First-principles data

| Crystal | Symmetry | Case | Functional | Density of states within about 0.4 eV of the Fermi energy [states/eV per atom] |
|---|---|---|---|---|
| tetragonal NbIr4Al5 | P4/mmm, tetragonal | Sn replacing Al (SnAl) (site 3 of 3), on 1 of 20 sublattice sites | r2SCAN+SOC | 0.302 |